Simulation summary

| crystal | case | method | remark | mean ICOHP per Br-Ga bond, added Br with 1 Ga neighbors [eV] | avg. Br-Ga bond order from ICOBI, added Br on 1 Ga |
|---|---|---|---|---|---|
| rearranged bare (010) surface of β-Ga₂O₃ after bromine replaces 5.1 oxygen atoms per square nanometer in a ratio of 2 Br to one O | simulation cell with a 1.37 nm² cross-section parallel to the surface | r²SCAN+rVV10 | a rebuilt layer, which a real surface needn't reach; from a provisional projection | -6.62 | 0.94 |